Simulation summary

When CoPtAl2 in R3 is calculated with DFT (PBEsol), the formation energy is -0.73 eV per atom. When Be2SeS in P-4m2 is calculated with SevenNet-0 (machine-learned potential), the formation energy is -0.93 eV per atom. When rhombohedral Al2SiSe in R-3m, #166 is calculated with HSE06 hybrid DFT, the formation energy is -0.13 eV per atom. When tetragonal TaCoCu2Al4 in P4/mmm, #123 is calculated with MACE-MPA-0 (machine-learned potential) (remark: doubtful: it relaxed to a cell whose proportions differ from the given one's by over 8%), the formation energy is -0.20 eV per atom. When tetragonal Co2NiSn in P4/mmm, #123 is calculated with DFT-LDA (remark: doubtful: it relaxed to a cell whose proportions differ from the given one's by over 8%), the formation energy is -0.03 eV per atom. We ran HSE06 hybrid DFT on orthorhombic MnIrZn4 in Immm, #71 (remark: not the ground state) and found that its formation energy is -0.24 eV per atom. We ran r2SCAN meta-GGA on WSi in P4/nmm and found that its formation energy is -0.22 eV per atom. When tetragonal LiAgCrO4 in I-4, #82 is calculated with mBEEF, the formation energy is -1.66 eV per atom.